DFT results

ordered Ta₀.₅Nb₀.₅S₂ in P1 | vdW-DF-cx (remark: doubtful: it includes the strain energy of another functional's geometry) | relative energy vs. Pm ordering: 0.754 meV atom⁻¹
FeCo₂In in P4/mmm | MACE-MPA-0 (machine-learned potential) | softest optical mode frequency at q = 0 (negative if unstable): 91.24 cm-1
CoPtIr₂Ge₂Si₆ in Pm, -3% biaxial strain in (001), no Poisson relaxation | r2SCAN+SOC | near-Fermi-level density of states (DOS, window half-width ≈ 0.4 eV): 0.246 states/eV per atom | energy relative to the unstrained structure: 34.02 meV atom⁻¹ | average in-plane stress (tensile positive): -12.84 GPa
Fe8Zn in I4/mmm | PET-OMat-S (machine-learned potential) (remark: without LO-TO splitting) | highest optical phonon frequency at Γ: 276 cm-1
NiAgAu₂In₂ in P3m1 | PBEsol+DMFT | long-time d-shell moment in the paramagnet (maximum over sites): 0.060 μB | max. instantaneous d moment: 0.942 μB | quasiparticle mass enhancement: 1.224
Nb₂Ti₃V₄ in P3̄m1 | SevenNet-l3i5 (machine-learned potential) (remark: doubtful: it relaxed to a cell whose proportions differ from the given one's by over 8%; without LO-TO splitting) | highest optical phonon frequency at Γ: 223 cm-1
Pb₂Cd₂SSe₃ in P3m1 | hybrid DFT (HSE06) | electron effective mass m*: 0.38 mₑ
Li₂BeSnSe₄ in I4̄ | DFT (LDA) | directionally averaged hole effective mass (harmonic mean): 0.465 mₑ
Ti₂NbAl₅ in I4/mmm | PET-OMat-S (machine-learned potential) | bulk modulus: 118 GPa
CFN in I4mm | RPA@r2SCAN | formation enthalpy: -0.02 eV/atom
MoMn2Al5 in I4/mmm, -1.5% uniaxial strain along [100] | DFT-PBEsol | volume per atom: 13.7 Å³ per atom
Ni₅GaAs in P4/mmm | DFT (r2SCAN) | formation enthalpy: -0.30 eV/atom
ordered In₂.₅Ga₀.₅Te₄ in I4̄, P = 1 GPa | DFT-PBEsol | near-Fermi-level density of states (DOS, window half-width ≈ 0.4 eV): 0.256 states/eV per atom
Fe₂Rh₅Pt in I4/mmm | PBEsol+DMFT | long-time d-shell moment in the paramagnet (maximum over sites): 2.641 μB | max. instantaneous d moment: 2.885 μB
Sc₃Hf₂N₄ in R3̄m | hybrid DFT (HSE06) | formation enthalpy: -1.78 eV/atom
PtPdLiGa in P4mm | HSEsol | near-Fermi-level density of states (DOS, window half-width ≈ 0.2 eV): 0.222 states/eV per atom | average Fermi velocity: 8.338 10⁵ m/s